LDA gives triclinic Sc7BiTe2Se2 (space group P1, #1) (intermediate pair) (remark: doubtful: it includes the strain energy of another functional's geometry) a pairwise interaction energy ΔE_int (positive = repulsive) of -1.686 eV.